| compound | system | functional | remark | result |
|---|---|---|---|---|
| the aqueous oxidation of the Ge-H bond of GeH2(SiH3)-H (a cluster model of SiGe) by HO2⁻ | 3 further explicit waters, etchant at 1 mol/L, one-step oxidation | PBE0-D3(BJ)/SMD//B3LYP-D4 | this method missed its lab check; B3LYP-D4 and ωB97M-V disagree, so the saddle may be misplaced; ωB97M-V's barriers for Ge and SiGe are far above those from measured etch rates | Gibbs energy barrier at 25 °C (largest rise from the reactants or any minimum reached first) 112.4 kJ/mol; log10 of the Eyring rate per bond in s⁻¹ (25 °C, 1 mol/L of etchant) -6.9 |
| SiH2I2 on Mo(111) | - | rev-vdW-DF2 | this method missed its lab check on binding energies; some starts fell apart, so it may be short-lived | harmonic free energy of adsorption at 10 Pa (200 °C) -0.07 eV; harmonic free energy of adsorption at 10 Pa (300 °C) 0.18 eV; harmonic free energy of adsorption at 10 Pa (400 °C) 0.43 eV |
| isolated Hf atom on a suspended pristine 1H-MoSe2 monolayer | - | r2SCAN+rVV10 | not checked against measurements; the top is a crossing of two electronic states; a lower path may be missing; a trap on the path costs more to leave; the highest hop lies on one face, not in the crossing; assumes that the spin changes freely | barrier to pass through the sheet from where it lands 0.31 eV |
| H at an interstitial site in low-density amorphous InGaZnO4, ρ = 5.53 g cm⁻³ | q = +1, O–H group with O–Zn = 2.05 Å, O–In = 2.22, 2.25 Å, H···O = 2.45 Å to the next O | r2SCAN meta-GGA | a learned potential made the glass; this method's wavenumbers just missed their lab check | harmonic O-H stretch wavenumber 3738 cm-1; O-H bond length 0.967 Å; Bader charge of H 0.59 e |